First-principles data

rev-vdW-DF2 run on reaction Ir(CH2CHCHCH2)(Cp)* + O* → Ir(CH2CHCHCH)(Cp)* + OH* on Ir(100) (remark: this method missed its lab check; the path may rise further; a lower path, on which other bonds change too, may exist; only an estimate, as no saddle converged) finished: reaction barrier referenced to the separately adsorbed reactants = 0.61 eV
r2SCAN+rVV10//rev-vdW-DF2 run on cyclo[C(CH(CH3)2)CHCHC(CH3)(O)CHCH]_ad + O_ad → cyclo[C(C(CH3)2)CHCHC(CH3)(O)CHCH]_ad + OH_ad on the (10-11) surface of Ru (remark: the same calculation in rev-vdW-DF2 missed its lab check; a lower path, on which other bonds change too, may exist; only an estimate, as no saddle converged) finished: reaction barrier referenced to the separately adsorbed reactants = 1.49 eV